Simulation summary

Si(100) (2×1) surface with two H per dimer, one on each dimer atom, reaction Si-H* + Sb(NMe2)3 → Si-Sb(NMe2)2* + HNMe2 (ligand exchange on a hydrogen-ended surface), 1.18 nm² supercell
functional: ωB97M-V//r²SCAN+rVV10
remark: not checked against measurements; includes a rearrangement after desorption
desorption energy of the gaseous product: -0.26 eV

germanium (100) surface in the 2×1 reconstruction with one hydrogen atom at each end of every dimer, etch step (*Ge)2(*GeH)Ge• + Br2(g) → (*Ge)2(*GeH)GeBr + Br(g) (the dangling bond taking Br from Br2), cell area 1.28 nm²
functional: HSE06-D3(BJ)//r²SCAN+rVV10
remark: not checked against measurements; other bonds change too
desorption energy of the gaseous product: 1.21 eV

a-SiO₂ (4.1 OH/nm²), reaction O-H* + O-Pd(acac)* → (O)2Pd* + Hacac (later ligand exchange; following O-H* + Pd(acac)2 → O-Pd(acac)* + Hacac; the grafted Pd is bonded to one O and one OH of the surface), cell area 1.45 nm²
functional: r²SCAN+rVV10
remark: not checked against measurements; may be largely strain; one patch of a glass that a learned potential made
desorption energy of the gaseous product: 2.77 eV